DFT results

crystal & symmetry & case & method & surface energy per unit area [J/m2] \\
\hline
(100)-oriented MgPb$_{4}$S$_{4}$Se surface & No. 44 & 4.1 Å slab & PBEsol & 0.31 \\
(101)-oriented CaSc$_{4}$Zn$_{5}$ surface & No. 123 & 9.9 Å slab & PBEsol & 1.49 \\